Calculated properties

* amorphous HfO2 surface bearing 6.7 OH groups per nm², reaction O-H* + HfCp(OMe)3 → O-Hf(OMe)3* + CpH (HfCp(OMe)3 = (cyclopentadienyl)trimethoxohafnium) at a full inhibitor layer of aniline (bound by aniline + OH* → C6H6N* + H2O; 4.2 per nm²), less one molecule per cell,, 1.19 nm² cell: rev-vdW-DF2//r²SCAN+rVV10 (remark: not checked against measurements; a higher saddle may lie on the way; one patch of a glass that a learned potential made; the top may be a constrained point on the way into the layer) ETS relative to the separated reactants 0.17 eV, Ea from the adsorbed state 0.99 eV, transition-state energy difference between the inhibited and uninhibited surfaces (inhibited − uninhibited, each at its best site) 1.45 eV